Computed values

When a neutral hydrogen interstitial in SrSnGeO5 [C2/c] (calculated in a cell of 32 atoms) is calculated with DFT (PBEsol), the computed maximum gap around the Fermi energy is 2.446 eV and the computed E_LUMO − E_HOMO is 0.000 eV.

When ordered Ge0.6875Si0.3125 [P1] is calculated with DD-PBE0, the computed maximum gap around the Fermi energy is 0.758 eV and the computed E_LUMO − E_HOMO is 0.758 eV.

When a neutral Zn interstitial in CdZn2STe2 [I-4m2] (30-atom cell) is calculated with DFT (PBEsol), the computed maximum gap around the Fermi energy is 1.128 eV and the computed E_LUMO − E_HOMO is 1.128 eV.

We ran DFT (PBEsol) on substitutional selenium on the cadmium site in chalcopyrite CdSiAs2 [I-42d] (1-in-10 replacement) and found that its computed maximum gap around the Fermi energy is 0.754 eV and its computed E_LUMO − E_HOMO is 0.754 eV. In experiments on undoped CdSiAs2 (chalcopyrite, I-42d), the band gap is 1.55 eV.